ordinary bond between two As atoms in the near-interface region of Al2O3 on (001)-oriented, As-terminated GaAs, 1.0 Å into the GaAs from interface 1, the upper As-terminated (001) face of GaAs against Al2O3, at a site bonded to 1 As + 2 Ga by HSE06 (remark: one site in one model) → net magnetic moment (spin only) in charge state 0 0.00 μB, shortest distance across the site, As-As (charge state 0) 2.53 Å
an O vacancy with added OH near the interface of nitrided SiO2 on the polar faces of 4H-SiC, 0.9 Å into the amorphous SiO2 from interface 1, the Si face, (0001), of 4H-SiC against nitrided SiO2 by HSE06 (remark: one site in one model) → net magnetic moment (spin only) in charge state 0 1 μB, Hirshfeld spin on the main spin-bearing atom, Si, q = 0 0.17 μB
V_O near the a-HfO2/1L-WSe2 interface, 3.2 Å into the amorphous HfO2 from interface 1, at a site bonded to 3 Hf by HSE06+D3(BJ) (remark: one site in one model; the defect moves or rebonds away from this site) → net magnetic moment (spin only) in charge state +2 0.00 μB, shortest Hf–Hf internuclear distance across the vacancy with defect charge q = +2 3.46 angstrom
one H atom on free-standing single-layer 1H-MoS2 bearing one top-face O-for-S substitution, at the transition state for passing through by rev-vdW-DF2 on r2SCAN+rVV10 geometries → net spin magnetic moment μs 1 μB
SiO2 on Si0.75Ge0.25(001) with the in-plane lattice parameter of the Si0.75Ge0.25 fixed to that of Si, Si dangling bond (backed by two Si and one Ge, a centre of the Pb family) with B in place of the Si near the interface, 0.9 Å into the Si0.75Ge0.25 from interface 1 by HSE06 (remark: one site in one model) → net magnetic moment (spin only) in charge state 0 0.00 μB, nearest-neighbor distance of the B atom, to Si, charge state 0 1.975 angstrom, IAO charge of the B atom, charge state 0 -0.48 e
N vacancy plus Cl close to the interface between Si3N4 and a polar face of Al0.25Ga0.75N, 1.2 Å into the amorphous Si3N4 from interface 1, the metal face, (0001), of Al0.25Ga0.75N against Si3N4 by HSE06 (remark: one site in one model) → net magnetic moment (spin only) in charge state +1 1 μB, nearest-neighbor distance of the Cl atom, to Si, charge state +1 2.140 angstrom, IAO charge of the Cl atom, charge state +1 -0.07 e, Hirshfeld spin on the main spin-bearing atom, Si, q = +1 0.46 μB
near-interface O vacancy in HfSiO4/Si(001), 0.8 Å into the amorphous HfSiO4 from interface 1, the upper (001) face of Si against HfSiO4, at a site bonded to 2 Si by HSE06 (remark: one site in one model) → net magnetic moment (spin only) in charge state +1 1 μB, shortest Si–Si internuclear distance across the vacancy with defect charge q = +1 4.29 angstrom, Hirshfeld spin on the main spin-bearing atom, Si, q = +1 0.59 μB
missing O atom with 2 H atoms added, near the boundary of monoclinic HfO2(001) on amorphous SiO2, 2.0 Å into the amorphous SiO2 from interface 1 by HSE06 (remark: one site in one model; the passivant doesn't stay bonded at the defect) → net magnetic moment (spin only) in charge state +4 0.00 μB
arsenic-vacancy–hydrogen complex near the interface of Al2O3-capped cation-terminated In0.5Ga0.5As(001), 2.0 Å into the In0.5Ga0.5As from interface 1, the upper cation-terminated (001) face of In0.5Ga0.5As against Al2O3 by HSE06 (remark: one site in one model; the passivant doesn't stay bonded at the defect; its depth differs with its charge) → net magnetic moment (spin only) in charge state +4 0.00 μB, nearest-neighbor distance of the H atom, to O, charge state +4 1.025 angstrom, IAO charge of the H atom, charge state +4 0.39 e
F on N's site with added H near the interface of Al2O3 on GaN(0001), 0.4 Å into the GaN from interface 1, the Ga face, (0001), of GaN against Al2O3 by HSE06 (remark: one site in one model) → net magnetic moment (spin only) in charge state +2 1 μB, Hirshfeld spin on the main spin-bearing atom, Ga, q = +2 0.39 μB
interstitial H near the interface of ZrO2/SiO2 on Si(001), 0.7 Å into the amorphous SiO2 from interface 2, the first interface of SiO2 with ZrO2, bonded to 1 O at charge +1, bonded to 1 Zr at charge -1 by HSE06 (remark: one site in one model; its depth differs with its charge) → net magnetic moment (spin only) in charge state -1 0.00 μB, nearest-neighbor distance of the H atom, to Zr, charge state -1 1.834 angstrom, IAO charge of the H atom, charge state -1 -0.28 e
Cu on Si's site near the interface of pseudomorphic Si0.75Ge0.25 on Si(001), 2.0 Å into the Si0.75Ge0.25 from interface 1, at a site bonded to 4 Si by HSE06 (remark: one site in one model) → net magnetic moment (spin only) in charge state +1 0.00 μB, nearest-neighbor distance of the Cu atom, to Si, charge state +1 2.343 angstrom, IAO charge of the Cu atom, charge state +1 0.63 e
V_O defect in the interface region of a-Y2O3 on a-SiO2, 1.7 Å into the amorphous Y2O3 from interface 1, at a site bonded to 4 Y by HSE06 (remark: one site in one model) → net magnetic moment (spin only) in charge state +1 1 μB, shortest Y–Y internuclear distance across the vacancy with defect charge q = +1 3.41 angstrom, Hirshfeld spin on the main spin-bearing atom, Y, q = +1 0.34 μB
an O vacancy with added NH near the interface of amorphous SiO2 on β-Ga2O3(-201), 1.0 Å into the β-Ga2O3 from interface 1 by HSE06 (remark: one site in one model; the passivant doesn't stay bonded at the defect) → net magnetic moment (spin only) in charge state +3 1 μB, Hirshfeld spin on the main spin-bearing atom, N, q = +3 0.55 μB
Si dangling bond (backed by two O and one Si) with added CH3 near the interface of SiO2 on Si(001) (model 2), 0.9 Å into the amorphous SiO2 from interface 1 by HSE06 (remark: one site in one model; its depth differs with its charge) → net magnetic moment (spin only) in charge state 0 0.00 μB
V_O + NH complex near the a-HfO2/a-In2O3 interface, 0.6 Å into the amorphous In2O3 from interface 1 by HSE06 (remark: one site in one model; the passivant doesn't stay bonded at the defect; the defect moves or rebonds away from this site) → net magnetic moment (spin only) in charge state +5 1 μB, Hirshfeld spin on the main spin-bearing atom, N, q = +5 0.54 μB